Computed values

With r²SCAN's harmonic phonons, and in part a learned potential's expansion of a structure that it relaxed and DFT didn't, we obtain for antiperovskite Li3OBr (space group Pm-3m) a zero-point shift of the gap, with r2SCAN's phonons of -393 meV, a shift of the gap at 300 K from the static crystal's, with r2SCAN's phonons of -482 meV and a change of the gap with temperature near 300 K, with r2SCAN's phonons of -0.579 meV/K.